monoclinic Au₂SeS (space group Cm) was studied in r2SCAN+rVV10 shifted to the HSE06 gap, where its static refractive index n(0) equals 3.47, its optical dielectric constant equals 12.0, its optical constant n at 589 nm equals 4.96, its birefringence Δn at long wavelengths equals 1.089, its double refraction for 589 nm light equals 3.014 and its direct absorption onset at α = 1 μm⁻¹ equals 1.63 eV.
Within r2SCAN shifted to the HSE06 gap, Lu2TiO5 (space group Pnma) is found to have a static refractive index n(0) of 2.00, an optical dielectric constant of 4.00, an optical constant n at 589 nm of 2.03, a birefringence Δn at long wavelengths of 0.028, a double refraction for 589 nm light of 0.030 and an Abbe number Vd of 40.
Within r2SCAN+U+rVV10 shifted to the HSE06 gap, cubic Cs₂PbNiBr₆ (space group Fm3̄m) is found to have a static refractive index n(0) of 2.06, an optical dielectric constant of 4.22, an optical constant n at 589 nm of 2.20, an Abbe number Vd of 6.9, a direct absorption onset at α = 1 μm⁻¹ of 2.83 eV and a theoretical absorption onset relative to the band gap of 0.13 eV.
Within r2SCAN shifted to the HSE06 gap, Na3LiZr2S6 (space group C2/m) is found to have a static refractive index n(0) of 2.43, an optical dielectric constant of 5.92, an optical constant n at 589 nm of 2.65, a birefringence Δn at long wavelengths of 0.171, a double refraction for 589 nm light of 0.257 and a direct absorption onset at α = 1 μm⁻¹ of 3.09 eV.
Within r2SCAN+rVV10 shifted to the HSE06 gap, monoclinic CsRuS₂ (space group C2/m) is found to have a static refractive index n(0) of 3.04, an optical dielectric constant of 9.24, an optical constant n at 589 nm of 2.83, a birefringence Δn at long wavelengths of 1.210, a double refraction for 589 nm light of 1.589 and a direct absorption onset at α = 1 μm⁻¹ of 1.25 eV.
monoclinic BaAg₂SnSe₂S₂ (space group C2) was studied in r2SCAN+rVV10 shifted to the HSE06 gap, where its static refractive index n(0) equals 2.56, its optical dielectric constant equals 6.54, its optical constant n at 589 nm equals 2.82, its birefringence Δn at long wavelengths equals 0.186, its double refraction for 589 nm light equals 0.280 and its direct absorption onset at α = 1 μm⁻¹ equals 2.36 eV.
orthorhombic chromium arsenate (CrAsO₄) (space group Cmcm) was studied in r2SCAN+U shifted to the HSE06 gap, where its static refractive index n(0) equals 1.94, its optical dielectric constant equals 3.76, its optical constant n at 589 nm equals 1.98, its birefringence Δn at long wavelengths equals 0.075, its double refraction for 589 nm light equals 0.079 and its Abbe number Vd equals 37.
cubic NaLi₃TiS₄ (space group P4̄3m) was studied in r2SCAN shifted to the HSE06 gap, where its static refractive index n(0) equals 1.97, its optical dielectric constant equals 3.87, its optical constant n at 589 nm equals 2.06, its Abbe number Vd equals 15, its direct absorption onset at α = 1 μm⁻¹ equals 4.08 eV and its theoretical absorption onset relative to the band gap equals 0.35 eV.
Within r2SCAN shifted to the HSE06 gap, monoclinic SrLaReN₄ (space group P2₁/m) is found to have a static refractive index n(0) of 2.37, an optical dielectric constant of 5.63, an optical constant n at 589 nm of 2.49, a birefringence Δn at long wavelengths of 0.122, a double refraction for 589 nm light of 0.139 and an Abbe number Vd of 15.
tetragonal Li₂HgGeSe₄ (space group I4̄2m) was studied in r2SCAN+rVV10 shifted to the HSE06 gap, where its static refractive index n(0) equals 2.54, its optical dielectric constant equals 6.45, its optical constant n at 589 nm equals 2.91, its birefringence Δn at long wavelengths equals 0.086, its double refraction for 589 nm light equals 0.125 and its direct absorption onset at α = 1 μm⁻¹ equals 1.98 eV.
Within r2SCAN shifted to the HSE06 gap, Li2BaSrAsP (space group P3m1) is found to have a static refractive index n(0) of 2.72, an optical dielectric constant of 7.42, an optical constant n at 589 nm of 3.29, a birefringence Δn at long wavelengths of 0.231, a double refraction for 589 nm light of 0.396 and a direct absorption onset at α = 1 μm⁻¹ of 1.79 eV.
Within r2SCAN shifted to the HSE06 gap, orthorhombic CuHgSBr (space group Pbam) is found to have a static refractive index n(0) of 2.49, an optical dielectric constant of 6.18, an optical constant n at 589 nm of 2.76, a birefringence Δn at long wavelengths of 0.302, a double refraction for 589 nm light of 0.508 and a direct absorption onset at α = 1 μm⁻¹ of 1.85 eV.
Within r2SCAN+U shifted to the HSE06 gap, trigonal K₃V(PO₄)₂ (space group P3̄m1) is found to have a static refractive index n(0) of 1.67, an optical dielectric constant of 2.78, an optical constant n at 589 nm of 1.69, a birefringence Δn at long wavelengths of 0.018, a double refraction for 589 nm light of 0.024 and an Abbe number Vd of 36.
Within r2SCAN+rVV10 shifted to the HSE06 gap, C15H18Cl2O3 (space group P-1) is found to have a static refractive index n(0) of 1.68, an optical dielectric constant of 2.83, an optical constant n at 589 nm of 1.71, a birefringence Δn at long wavelengths of 0.177, a double refraction for 589 nm light of 0.196 and an Abbe number Vd of 36.
orthorhombic Pr₂ZrS₅ (space group Pnma) was studied in r2SCAN shifted to the HSE06 gap, where its static refractive index n(0) equals 2.80, its optical dielectric constant equals 7.86, its optical constant n at 589 nm equals 3.07, its birefringence Δn at long wavelengths equals 0.096, its double refraction for 589 nm light equals 0.160 and its direct absorption onset at α = 1 μm⁻¹ equals 2.40 eV.
cubic FrTlCl₃ (space group Fm3̄m) was studied in r2SCAN+rVV10 shifted to the HSE06 gap, where its static refractive index n(0) equals 2.08, its optical dielectric constant equals 4.32, its optical constant n at 589 nm equals 3.01, its direct absorption onset at α = 1 μm⁻¹ equals 2.20 eV, its theoretical absorption onset relative to the band gap equals 0.66 eV and its direct absorption onset at α = 10 μm⁻¹ equals 2.20 eV.